compound, case, functional, remark, change in vacuum level on adsorption (after minus before) [eV]
amorphous SiO2 with a surface OH density of 4.1 nm⁻², "adsorbed product of the step O-H* + (O)2GaEt* → (O)3Ga* + C2H6 (earlier: GaEt3 binds at O-H and loses Et as C2H6, then the grafted group loses Et as C2H6 to another O-H), adsorption density 0.69 nm⁻²", r2SCAN on r2SCAN+rVV10 geometries, "one small patch, and a learned potential made the glass; the surface is metastable, as it has a lower form; the product may have lower forms", -0.20